## Si$_2$GeSn (No. 51), (100) face, d$_{slab}$ = 8.0 Å, hydrogen termination
LDA results
electron affinity: 4.10 eV